When Mg_6 adsorbed on the (2×2) O(hcp)/Ru(0001) surface at 0.25 ML O coverage is calculated with r2SCAN+rVV10 (remark: the slab's magnetism may be an artefact; this method missed its lab check; reactions weren't searched for, so a lower one may exist), the energy of a form that breaks surface bonds, relative to the lowest intact form is -5.37 eV. When the Mg_6 cluster on a 1T-PtSe2 monolayer is calculated with r2SCAN+rVV10 (remark: this method missed its lab check; reactions weren't searched for, so a lower one may exist), the energy of a form that breaks surface bonds, relative to the lowest intact form is -8.07 eV.